Simulation summary

| compound | functional | remark | result |
|---|---|---|---|
| hexagonal Si3N4 (10-10) on rhombohedral SnSb2Te4 (0001) | r2SCAN+rVV10 | - | interfacial work of separation 0.84 J/m^2; shortest nearest-neighbor distance across the interface 2.03 angstrom; interfacial dipole energy 0.76 eV |
| cubic Ta3Al2C (100)/tetragonal SrO2 (001) interface | r2SCAN+rVV10 with HSE06 band edges | this method failed a lab check: a barrier's change between two metals on one substrate | n-type Schottky barrier 1.15 eV; p-type Schottky barrier 3.56 eV |